orthorhombic ruthenium diboride, shear strain of +0.75% between the [001] and [100] directions by DFT (r2SCAN) → wavenumber of the lowest-lying optical phonon at the Brillouin zone centre (negative if imaginary) 138.8 cm⁻¹
BiGaCo$_2$O$_6$ (space group No. 146) by DFT-PBEsol (remark: not the ground state) → wavenumber of the lowest-lying optical phonon at the Brillouin zone centre (negative if imaginary) 118.6 cm⁻¹
GaSnCsCl$_6$ (space group No. 149) by MACE-MPA-0+D3(BJ) (machine-learned potential) → wavenumber of the lowest-lying optical phonon at the Brillouin zone centre (negative if imaginary) -42.42 cm⁻¹
SiGe (space group No. 166) by DFT-PBEsol → wavenumber of the lowest-lying optical phonon at the Brillouin zone centre (negative if imaginary) 54.30 cm⁻¹
ZrSiC2 (space group P63mc) by PET-OMat-S (machine-learned potential) → wavenumber of the lowest-lying optical phonon at the Brillouin zone centre (negative if imaginary) 52.88 cm⁻¹
Ra2LaPO6 (space group Fm-3m) by PET-MAD-S 1.6 (machine-learned potential) → wavenumber of the lowest-lying optical phonon at the Brillouin zone centre (negative if imaginary) 106.7 cm⁻¹
Sn$_2$Pb$_3$Se$_4$Te (space group No. 160), shear strain of +6.75% between the [0001] and [1$\bar{1}$00] directions by DFT-PBEsol → wavenumber of the lowest-lying optical phonon at the Brillouin zone centre (negative if imaginary) 26.91 cm⁻¹
Au$_2$Ni$_4$MnMgN$_2$ (space group No. 139) by DFT (r2SCAN) (remark: not the ground state) → wavenumber of the lowest-lying optical phonon at the Brillouin zone centre (negative if imaginary) 70.80 cm⁻¹
Al$_7$Zr (space group No. 225) by hybrid DFT (HSE06) → wavenumber of the lowest-lying optical phonon at the Brillouin zone centre (negative if imaginary) 78.09 cm⁻¹
WGaScO$_6$ (space group No. 163), at the lattice parameters of ScInWO$_6$ by DFT-PBEsol → wavenumber of the lowest-lying optical phonon at the Brillouin zone centre (negative if imaginary) -74.88 cm⁻¹
Ag$_5$Cd (space group No. 216) by HISS → wavenumber of the lowest-lying optical phonon at the Brillouin zone centre (negative if imaginary) -38.90 cm⁻¹
thortveitite-type In2Ge2O7 (space group C2/m), +1% biaxial strain in the (001) plane by DFT (r2SCAN) → wavenumber of the lowest-lying optical phonon at the Brillouin zone centre (negative if imaginary) 39.85 cm⁻¹, one-third of the trace of the high-frequency dielectric tensor 3.601, n$_∞$ (orientational average) 1.898
B-type scandium oxide (space group No. 12), -0.75% [001] uniaxial strain by DFT (r2SCAN) → wavenumber of the lowest-lying optical phonon at the Brillouin zone centre (negative if imaginary) 121.6 cm⁻¹, one-third of the trace of the high-frequency dielectric tensor 4.628, n$_∞$ (orientational average) 2.151 [measured: unstrained Sc2O3 (Ia-3): electronic permittivity 3.96 (square of refractive index), refractive index 1.88 (at 550 nm)]
AuAg$_2$Na$_3$F$_6$ (space group No. 12) by DFT-PBEsol → wavenumber of the lowest-lying optical phonon at the Brillouin zone centre (negative if imaginary) 29.65 cm⁻¹, one-third of the trace of the high-frequency dielectric tensor 3.505, n$_∞$ (orientational average) 1.872
Zn$_2$PdLaCa (space group No. 44), +2.4% biaxial strain parallel to (100) by SevenNet-l3i5 (machine-learned potential) → wavenumber of the lowest-lying optical phonon at the Brillouin zone centre (negative if imaginary) 48.65 cm⁻¹
TiZrTe$_4$ (space group No. 10), shear strain of +1.8% between the [010] and [100] directions by r2SCAN+D3(BJ) → wavenumber of the lowest-lying optical phonon at the Brillouin zone centre (negative if imaginary) 75.50 cm⁻¹
Sr$_2$Ba$_2$P$_2$O (space group No. 139), +2% biaxial strain parallel to (001) by DFT-PBEsol → wavenumber of the lowest-lying optical phonon at the Brillouin zone centre (negative if imaginary) 31.76 cm⁻¹
CuRh$_5$ (space group No. 123), 16 GPa by PET-OMat-S (machine-learned potential) → wavenumber of the lowest-lying optical phonon at the Brillouin zone centre (negative if imaginary) 102.4 cm⁻¹
YAsSe4 (space group P-1), at 0.5 GPa by HSE06+D3(BJ) → wavenumber of the lowest-lying optical phonon at the Brillouin zone centre (negative if imaginary) 55.78 cm⁻¹
InAl2P2Bi (space group P3m1) by PET-OMAD-S (machine-learned potential) → wavenumber of the lowest-lying optical phonon at the Brillouin zone centre (negative if imaginary) 18.07 cm⁻¹
SnGe$_{12}$Si$_3$ (space group No. 156), +3% biaxial strain parallel to (0001) by DFT (r2SCAN) → wavenumber of the lowest-lying optical phonon at the Brillouin zone centre (negative if imaginary) 33.77 cm⁻¹
MoP (space group P-6m2), +1.5% biaxial strain in the (11-20) plane by hybrid DFT (HSE06) → wavenumber of the lowest-lying optical phonon at the Brillouin zone centre (negative if imaginary) 401.9 cm⁻¹
LaBiO2Se (space group P21/m), +3% uniaxial strain along [001], other dimensions held by DFT-PBEsol → wavenumber of the lowest-lying optical phonon at the Brillouin zone centre (negative if imaginary) 55.33 cm⁻¹, one-third of the trace of the high-frequency dielectric tensor 7.447, n$_∞$ (orientational average) 2.729
Sc$_7$ZrAs$_4$ (space group No. 121) by DFT (r2SCAN) → wavenumber of the lowest-lying optical phonon at the Brillouin zone centre (negative if imaginary) 112.3 cm⁻¹